According to r²SCAN, Ba7AgAl17Se32 (space group P1) has a net magnetization of 0.00 μB/atom. According to r²SCAN, BaCa3Te4O16 (space group P2) has a net magnetization of 0.00 μB/atom. According to HSE06, tetragonal zinc fluoride has a net magnetization of 0.00 μB/atom. According to r²SCAN, lanthanum oxyorthosilicate (La2SiO5) (space group C2/c) has a net magnetization of 0.00 μB/atom. According to HSE06, Ba7Cu8ZnSi16O48 (space group P1) (remark: the magnetic order is undecided) has a net magnetization of 0.00 μB/atom. According to r²SCAN, Cs2Ga2O(BO3)2 (space group P-31c) has a net magnetization of 0.00 μB/atom. At the r2SCAN+rVV10 level, CsCdGa3Sn4Te4 (space group P-3m1) shows a net magnetization of 0.00 μB/atom. At the PBEsol level, Mo2N3 (space group Cmcm) shows a net magnetization of 0.00 μB/atom. At the r²SCAN level, BaSrCaH4Br2 (space group P4/nmm) shows a net magnetization of 0.00 μB/atom. According to r2SCAN+rVV10, Cd6ZnSb2Te4 (space group P21/c) has a net magnetization of 0.00 μB/atom. According to r²SCAN, RbTi4GeO2Te2 (space group P4/mmm) has a net magnetization of 0.00 μB/atom. At the r2SCAN+rVV10 level, Sr6Cd2As2S5 (space group R-3m) shows a net magnetization of 0.00 μB/atom. At the r²SCAN level, LaRh2Si (space group Cmcm) shows a net magnetization of 0.00 μB/atom. At the r²SCAN level, ScCuBe3Zn (space group P-6m2) shows a net magnetization of 0.00 μB/atom. According to r2SCAN+U, ZnV3O8 (space group Iba2) (remark: the magnetic order is undecided) has a net magnetization of 0.08 μB/atom. According to r2SCAN+rVV10, Ta2Pd3Te5 (space group Pnma) has a net magnetization of 0.00 μB/atom. According to OFR2, FeGa (space group P4/mmm) has a net magnetization of 0.00 μB/atom. At the r2SCAN+rVV10 level, KCa2Y2Mg2Co6Si6 (space group I4/mmm) shows a net magnetization of 0.00 μB/atom. According to r²SCAN, BaBAsO5 (space group P3221) has a net magnetization of 0.00 μB/atom. According to r²SCAN, ZrCrGe (space group Pnma) has a net magnetization of 0.00 μB/atom. At the r²SCAN level, KHf2SbS6 (space group P-31m) shows a net magnetization of 0.00 μB/atom. At the r2SCAN+rVV10 level, Al8Sb3As5 (space group P-42m) shows a net magnetization of 0.00 μB/atom. At the r2SCAN+U level, silver orthovanadate (Ag3VO4) (space group P-43n) shows a net magnetization of 0.00 μB/atom. According to r²SCAN, Ba4Ta2S9 (space group P2/c) has a net magnetization of 0.00 μB/atom. According to r2SCANh, Ge15OsO32 (space group C2) (remark: the magnetic order is undecided) has a net magnetization of 0.04 μB/atom. According to r2SCAN+rVV10, Sc5Ag2Sb (space group I4/mcm) has a net magnetization of 0.00 μB/atom. At the r2SCAN+rVV10 level, GaTi4Se8I (space group R3m) (remark: the magnetic order is undecided) shows a net magnetization of 0.14 μB/atom. At the r2SCAN+rVV10 level, Nb2WMo2O14 (space group C2/m) shows a net magnetization of 0.00 μB/atom. At the r2SCAN+U level, La15AgCu16O48 (space group I4/mmm) shows a net magnetization of 0.00 μB/atom. At the r²SCAN level, Tl3Sb3O11 (space group R-3) (remark: the magnetic order is undecided) shows a net magnetization of 0.00 μB/atom. At the HSE06 level, Ba7CuFe8As16O44 (space group Pm) (remark: the magnetic order is undecided) shows a net magnetization of 0.01 μB/atom. At the r²SCAN level, Na2Ga2O(BO3)2 (space group P-31c) shows a net magnetization of 0.00 μB/atom.